Computed values

formula	symmetry	case	functional	remark	result
glassy Ga₂O₃	-	Ga atom (neighbours O at 1.86, 1.96, 1.97, 2.03, 2.13 and 2.22 Å; nearest metal Ga at 2.93 Å; 3.04 Å from the defect) at interstitial H (charge 0; as H on metal; nearest metals Ga at 1.8 Å, Ga at 2.3 Å, Ga at 2.7 Å, Ga at 3.0 Å and Ga at 3.0 Å)	LAK on r2SCAN geometries	a learned potential made the glass; the isotropic part lacks core polarization; this form is never the stable one in HSE06	isotropic ⁶⁹Ga hyperfine interaction A_iso -18.0 MHz; smallest-magnitude ⁶⁹Ga A-tensor principal value -16.9 MHz; ⁶⁹Ga hyperfine tensor eigenvalue of second-largest magnitude -17.9 MHz; largest-magnitude ⁶⁹Ga A-tensor principal component -19.1 MHz
LiPd₂Sn	Fm3̄m	-	RPBE + Boltzmann transport	the same calculation in r2SCAN missed its lab check; the lattice has imaginary phonons at 295 K in one or more functionals	phonon-limited electrical resistivity at 295 K 10.2 uOhm cm; phonon-limited electrical resistivity at 373 K 13.0 uOhm cm; phonon-limited electrical resistivity at 673 K 23.6 uOhm cm
α-cristobalite SiO₂(101) slab bearing 4.9 single silanols (≡Si-OH) per square nanometer of surface	-	band of the bend of OH bonded to Si (one mode per cell) at the reacting site before the step Hf-O-H* + SiCl4 → Hf-O-SiCl3* + HCl (earlier: HfCl4 binds at O-H and loses Cl as HCl, then H2O replaces the grafted group's Cl with OH, releasing HCl (three times)), 1.6 nm² cell	rev-vdW-DF2	not checked against measurements	I_IR per cell (E ⊥ surface) 25 km/mol
Si₀.₅Ge₀.₅(100) 2×1 with a single F bonded to each dimer atom	-	etch step (*Ge)(*GeF)(*Si)SiF + HF(g) → (*Ge)(*Si)SiF2 + *GeHF (HF breaking the Si-Ge dimer bond), at a site where one Si atom starts bonded to F at 1.59, Si at 2.36, Ge at 2.39, Ge at 2.47 Å, 1.22 nm² cell	r2SCAN+rVV10	one random arrangement of the alloy	new silicon–fluorine bond length in the product 1.60 Å; new germanium–hydrogen bond length in the product 1.52 Å
IrSi	Pnma	N diffusing interstitially	PBEsol on rescaled r2SCAN geometries	not checked against measurements; reaching this path from the most stable site may cost more	migration energy for three-dimensional diffusion excluding zero-point energy 1.56 eV; activation energy for three-dimensional migration including r2SCAN zero-point energy 1.51 eV
lone sodium atom on a free-standing one-layer 1H-MoTe₂ membrane with one vacant Te column (two Te atoms missing)	-	-	r2SCAN+rVV10	this method missed its lab check	binding strength at the deepest site, measured from the isolated atom (positive if bound) 2.09 eV; transition-state energy for penetration relative to the free atom -0.36 eV; energy change on moving one Na atom from the bulk to its most stable site -0.96 eV; relative energy of the pass-through transition state (zero: Na atom in its bulk) 0.77 eV; most favorable site energy, adatom on the perfect sheet as reference -0.98 eV; transition-state energy of through-layer migration, adatom on the pristine layer as reference 0.75 eV
[AsO₂(OH)]2- in aqueous media	-	trigonal pyramidal, singlet	B3LYP-D4/C-PCM with no outer waters	-	bond length r(O-H) at the H bearing the most positive charge 0.971 Å; zero-point energy 44.6 kJ/mol; CN_As 3
wz-ZnO:Na,B with 4.17% Na and 4.17% B as percentages of all cation sites	-	stress-free, one quasi-random Zn44Na2B2O48 cell	DFT (PBEsol)	not checked against measurements	basal-plane static dielectric constant at fixed strain 10.17; low-frequency dielectric constant for E ∥ c, clamped cell 10.66